* zircon-type HfSiO$_4$, La atom occupying a Hf lattice site, charge 0, spin 1/2, about C1 symmetry, nucleus: La with 8 O at 2.30 to 2.48 Å, part of the defect, 4.85 Å from the atom with the most spin: r²SCAN on HSE06 geometries (remark: the defect's images may have set the spin's place; the isotropic part lacks core polarization) ¹³⁹La isotropic hyperfine coupling constant 17.5 MHz, ¹³⁹La dipolar hyperfine term A$_{dip}$ (A∥ = A$_{iso}$ + 2A_dip) 12.6 MHz
* hexagonal La$_2$O$_3$ [P$\bar{3}$m1], complex formed by a vacant O site and interstitial H, charge -3, spin 1, on the O site with 4 La at a mean 2.39 Å, about C3v symmetry, nucleus: La with 7 O at 2.34 to 2.76 Å, 4.02 Å from the atom with the most spin, mean of 6 alike: DD-PBE0 on HSE06 geometries (remark: hardly checked against measurements for such a metal; not fully relaxed; the orbital term is left out, and may be large; the isotropic part lacks core polarization) ¹³⁹La isotropic hyperfine coupling constant 2.95 MHz, ¹³⁹La dipolar hyperfine term A$_{dip}$ (A∥ = A$_{iso}$ + 2A_dip) 0.12 MHz
* monoclinic ZrO2 [P21/c], C on O's site next to La on Zr's site, charge 0, spin 1/2, on the O site with 4 Zr at a mean 2.21 Å, about C1 symmetry, nucleus: La with 6 O at 2.25 to 2.46 Å and 1 C at 2.57 Å, part of the defect, 2.57 Å from the atom with the most spin: HSE06 (remark: the isotropic part lacks core polarization) ¹³⁹La isotropic hyperfine coupling constant 5.49 MHz, ¹³⁹La dipolar hyperfine term A$_{dip}$ (A∥ = A$_{iso}$ + 2A_dip) 16.8 MHz
* m-HfO$_2$, complex formed by a La atom occupying a Hf lattice site and a Zr atom occupying a Hf lattice site, charge +1, spin 1, about C1 symmetry, nucleus: La with 7 O at 2.31 to 2.42 Å, part of the defect, 2.34 Å from the atom with the most spin: HSE06 (remark: the isotropic part lacks core polarization) ¹³⁹La isotropic hyperfine coupling constant 93.5 MHz, ¹³⁹La dipolar hyperfine term A$_{dip}$ (A∥ = A$_{iso}$ + 2A_dip) -17.2 MHz
* ordered Hf$_{0.5}$Zr$_{0.5}$O$_2$ [Pc], complex formed by a La atom occupying a Hf lattice site and a Sc atom occupying a Hf lattice site, polar orthorhombic phase, Hf and Zr in alternate (001) planes, charge -1, spin 1/2, about C1 symmetry, nucleus: La with 8 O at 2.30 to 2.94 Å, part of the defect, 2.31 Å from the atom with the most spin: DD-PBE0 on HSE06 geometries (remark: this charge is never the stable one; the isotropic part lacks core polarization) ¹³⁹La isotropic hyperfine coupling constant 128 MHz, ¹³⁹La dipolar hyperfine term A$_{dip}$ (A∥ = A$_{iso}$ + 2A_dip) 46.6 MHz